DFT results

Task: estimate the r²SCAN+rVV10 with the gap of HSE06, with independent particles result for intermetallic LiHfRhSn (space group No. 216).
Answer: max. principal RI (λ = 1550 nm) 3.99